Computed values

H-precovered Si0.75Ge0.25(001)-(2×1), reaction site excepted, reaction Ge2H6(g) → GeH3* + GeH3* (dissociative adsorption) at the two atoms of one dimer (bare Si and bare Si), slab model with a 2.41 nm² lateral cell by r2SCAN+rVV10 (remark: a structure isn't fully relaxed; one random arrangement of the alloy) => TS bond distance Ge-Si, shorter of the two bonds formed in the reaction 2.61 angstrom, TS bond distance Ge-Si, longer of the two bonds formed in the reaction 3.30 angstrom, transition-state interatomic distance of the Ge–Ge bond broken in the reaction 2.64 angstrom, lower bound on the TS imaginary frequency 186 1/cm
Ta(NH2)I3* dissociation to Ta(NH)I3* + H* over ε-TaN(10-11) with N termination by RPBE//rev-vdW-DF2 (remark: this method puts whole depositions too far uphill; a pose with a barely broken bond is lower) => ΔEr (each adsorbed species calculated separately) -0.39 eV